Simulation summary

DFT (r2SCAN) gives antipolar o-ZrO₂ (Pbca) with 12.5% of cation sites occupied by Y and 6.25% by W (unstressed, disorder represented by a single Zr₂₆Y₄W₂O₆₄ quasirandom cell) (remark: not checked against measurements) a relative energy (polar Pca2_1 phase = 0) of -1.9 meV per formula unit.
r²SCAN+rVV10 predicts that monoclinic Hf₀.₅Zr₀.₅O₂, space group P21/c, with Al on 9.38% and V on 9.38% of cation sites (unstressed, disorder represented by a single Hf₁₃Zr₁₃Al₃V₃O₆₄ quasirandom cell) (remark: not checked against measurements) has a relative energy (polar Pca2_1 phase = 0) of -45.9 meV per formula unit.
DFT (r2SCAN) gives monoclinic (P21/c) Hf₀.₅Zr₀.₅O₂ with Se on 1.56% of the anion sites (unstressed, disorder represented by a single Hf₁₆Zr₁₆O₆₃Se quasirandom cell) (remark: not checked against measurements) a relative energy (polar Pca2_1 phase = 0) of -58.5 meV per formula unit.
r²SCAN+rVV10 predicts that P42/nmc tetragonal Hf₀.₅Zr₀.₅O₂:(Al,Cl), Al on 6.25% of cation sites, Cl on 3.12% of anion sites (unstressed, disorder represented by a single Hf₁₅Zr₁₅Al₂O₆₂Cl₂ quasirandom cell) (remark: this method missed its lab check) has a relative energy (polar Pca2_1 phase = 0) of 28.2 meV per formula unit.
r²SCAN+rVV10 predicts that the monoclinic P21/c phase of HfO₂ with 6.25% of its cations replaced by Sr, one adjacent cation plane after another along the c axis of the polar phase, and 3.12% of its O atoms removed for charge neutrality (σ = 0, Hf₃₀Sr₂O₆₂ supercell) (remark: not checked against measurements) has a relative energy (polar Pca2_1 phase = 0) of -33.1 meV per formula unit.
DFT-LDA gives HfO₂:Pr (12.5 cat%) in the monoclinic P21/c phase with compensating V_O on 3.12% of sites (unstressed, disorder represented by a single Hf₂₈Pr₄O₆₂ quasirandom cell) (remark: not checked against measurements; the polar phase is strongly distorted) a relative energy (polar Pca2_1 phase = 0) of -6.0 meV per formula unit.
HSE06 on r²SCAN+rVV10 geometries predicts that P42/nmc tetragonal Hf₀.₅Zr₀.₅O₂:(Sc,H), Sc on 6.25% of cation sites, H on 3.12% of anion sites (unstressed, disorder represented by a single Hf₁₅Zr₁₅Sc₂O₆₂H₂ quasirandom cell) (remark: the same calculation in r2SCAN+rVV10 missed its lab check) has a relative energy (polar Pca2_1 phase = 0) of 50.7 meV per formula unit.
DFT (PBEsol) gives tetragonal (P42/nmc) ZrO2 with Sc on 6.25% of the cation sites and W on 3.12% of the cation sites (stress-free, one quasi-random Zr29Sc2WO64 cell) (remark: the same calculation in r2SCAN+rVV10 missed its lab check) a relative energy (polar Pca2_1 phase = 0) of 23.4 meV per formula unit.
HSE06 on r²SCAN+rVV10 geometries predicts that cation-anion co-doped HfO₂ (Gd on 6.25% of metal sites, F on 3.12% of anion sites) in the antipolar orthorhombic Pbca phase (unstressed, disorder represented by a single Hf₃₀Gd₂O₆₂F₂ quasirandom cell) (remark: not checked against measurements) has a relative energy (polar Pca2_1 phase = 0) of -9.0 meV per formula unit.
r²SCAN+rVV10 predicts that tetragonal (P42/nmc) Hf0.75Zr0.25O2 with Ga on 12.5% of the cation sites and compensating vacancies on 3.12% of the O sites (stress-free, one quasi-random Hf21Zr7Ga4O62 cell) (remark: this method missed its lab check; the tetragonal cell is distorted, and is tetragonal only on average) has a relative energy (polar Pca2_1 phase = 0) of -33.6 meV per formula unit.
DFT (r2SCAN) gives (Ba, Ta)-codoped t-Hf₀.₅Zr₀.₅O₂ (P42/nmc) with dopants on 3.12% and 6.25% of cation sites, respectively (unstressed, disorder represented by a single Zr₁₅Hf₁₄Ta₂BaO₆₄ quasirandom cell) (remark: the same calculation in r2SCAN+rVV10 missed its lab check; the tetragonal cell is distorted, and is tetragonal only on average) a relative energy (polar Pca2_1 phase = 0) of 29.5 meV per formula unit.
DFT-LDA gives (Sc, P)-codoped t-Hf₀.₅Zr₀.₅O₂ (P42/nmc) with dopants on 6.25% and 6.25% of cation sites, respectively (unstressed, disorder represented by a single Hf₁₄Zr₁₄Sc₂P₂O₆₄ quasirandom cell) (remark: the same calculation in r2SCAN+rVV10 missed its lab check; the tetragonal cell is distorted, and is tetragonal only on average) a relative energy (polar Pca2_1 phase = 0) of -85.0 meV per formula unit.
DFT-LDA gives tetragonal (P42/nmc) HfO2 with Y on 3.12% of the cation sites and H on 1.56% of the anion sites (stress-free, one quasi-random Hf31YO63H cell) (remark: the same calculation in r2SCAN+rVV10 missed its lab check) a relative energy (polar Pca2_1 phase = 0) of 62.1 meV per formula unit.
HSE06 on r²SCAN+rVV10 geometries gives antipolar o-ZrO₂ (Pbca) with 6.25% of cation sites occupied by Mg and 6.25% by W (unstressed, disorder represented by a single Zr₂₈Mg₂W₂O₆₄ quasirandom cell) (remark: not checked against measurements) a relative energy (polar Pca2_1 phase = 0) of 0.5 meV per formula unit.
r²SCAN+rVV10 gives P42/nmc tetragonal Hf₀.₅Zr₀.₅O₂:(Al,H), Al on 6.25% of cation sites, H on 3.12% of anion sites (unstressed, disorder represented by a single Hf₁₅Zr₁₅Al₂O₆₂H₂ quasirandom cell) (remark: this method missed its lab check; the tetragonal cell is distorted, and is tetragonal only on average) a relative energy (polar Pca2_1 phase = 0) of 14.0 meV per formula unit.
HSE06 on r²SCAN+rVV10 geometries gives Ho-doped tetragonal (P42/nmc) Hf₀.₅Zr₀.₅O₂ with Ho on 6.25% of cation sites and compensating vacancies on 1.56% of O sites (unstressed, disorder represented by a single Hf₁₅Zr₁₅Ho₂O₆₃ quasirandom cell) (remark: the same calculation in r2SCAN+rVV10 missed its lab check) a relative energy (polar Pca2_1 phase = 0) of 22.7 meV per formula unit.
HSE06 on r²SCAN+rVV10 geometries predicts that orthorhombic antipolar Hf₀.₅Zr₀.₅O₂ (space group No. 61, Pbca) containing holmium on 18.8% of its cation sites and charge-balancing oxygen vacancies on 4.69% of its O sites (unstressed, disorder represented by a single Hf₁₃Zr₁₃Ho₆O₆₁ quasirandom cell) (remark: not checked against measurements; the polar phase is strongly distorted; a more distorted form of the stress-free polar phase is lower; the antipolar phase is strongly distorted; a more distorted form of the stress-free antipolar phase is lower) has a relative energy (polar Pca2_1 phase = 0) of -19.3 meV per formula unit.
DFT (PBEsol) predicts that tetragonal (P42/nmc) HfO2 with Eu on 6.25% of the cation sites and compensating vacancies on 1.56% of the O sites (stress-free, one quasi-random Hf30Eu2O63 cell) (remark: the same calculation in r2SCAN+rVV10 missed its lab check; the tetragonal cell is distorted, and is tetragonal only on average) has a relative energy (polar Pca2_1 phase = 0) of 27.5 meV per formula unit.
DFT (r2SCAN) predicts that monoclinic HfO₂, space group P21/c, with Ca on 6.25% and Ta on 12.5% of cation sites (unstressed, disorder represented by a single Hf₂₆Ta₄Ca₂O₆₄ quasirandom cell) (remark: not checked against measurements) has a relative energy (polar Pca2_1 phase = 0) of -73.9 meV per formula unit.
DFT (PBEsol) predicts that Hf₀.₅Zr₀.₅O₂:Li (6.25 cat%) in the monoclinic P21/c phase with compensating V_O on 4.69% of sites (unstressed, disorder represented by a single Hf₁₅Zr₁₅Li₂O₆₁ quasirandom cell) (remark: not checked against measurements; the polar phase is strongly distorted) has a relative energy (polar Pca2_1 phase = 0) of -45.3 meV per formula unit.
HSE06 on r²SCAN+rVV10 geometries predicts that HfO₂:Na (6.25 cat%) in the monoclinic P21/c phase with compensating V_O on 4.69% of sites (unstressed, disorder represented by a single Hf₃₀Na₂O₆₁ quasirandom cell) (remark: not checked against measurements) has a relative energy (polar Pca2_1 phase = 0) of -57.5 meV per formula unit.
r²SCAN+rVV10 predicts that tetragonal (P42/nmc) Hf0.5Zr0.5O2 with C on 1.56% of the anion sites and compensating vacancies on 1.56% of the O sites (stress-free, one quasi-random Hf16Zr16CO62 cell) (remark: this method missed its lab check) has a relative energy (polar Pca2_1 phase = 0) of 26.0 meV per formula unit.
r²SCAN+rVV10 gives orthorhombic antipolar Hf₀.₅Zr₀.₅O₂ (space group No. 61, Pbca) containing europium on 6.25% of its cation sites and charge-balancing oxygen vacancies on 1.56% of its O sites (unstressed, disorder represented by a single Hf₁₅Zr₁₅Eu₂O₆₃ quasirandom cell) (remark: not checked against measurements) a relative energy (polar Pca2_1 phase = 0) of -12.0 meV per formula unit.
DFT-LDA gives monoclinic Hf₀.₅Zr₀.₅O₂, space group P21/c, with Ba on 3.12% and W on 3.12% of cation sites (unstressed, disorder represented by a single Hf₁₅Zr₁₅BaWO₆₄ quasirandom cell) (remark: not checked against measurements) a relative energy (polar Pca2_1 phase = 0) of -33.3 meV per formula unit.